Computed values

When tetragonal V₇Mn₆Fe₂(114) (space group I4/mmm) is calculated with DFT (r2SCAN), the electron work function is 4.14 eV. When rhombohedral BaZr₃N₄(0001) (space group R-3m) is calculated with DFT (r2SCAN), the electron work function is 2.75 eV. When the (107) surface of Ta3Re2 (space group I4/mmm) is calculated with DFT-PBEsol, the electron work function is 4.51 eV. When NiAs-type TiAs(10-11) is calculated with DFT (r2SCAN), the electron work function is 3.18 eV. We ran DFT (r2SCAN) on trigonal Ti₂Fe₃Zn(20-21) (space group P-3m1) and found that its electron work function is 3.63 eV. When hexagonal NdCo₃Si₂(20-21) (space group P6/mmm) (without spin polarization) is calculated with DFT (r2SCAN), the electron work function is 3.91 eV. When hcp Cu(20-21) is calculated with DFT (r2SCAN), the electron work function is 4.65 eV. In the lab, Cu (Fm-3m) shows a work function of 4.4 eV (solid, thermionic emission). We ran DFT (r2SCAN) on orthorhombic LaCrSi₂(101) (space group Cmcm) and found that its electron work function is 3.50 eV.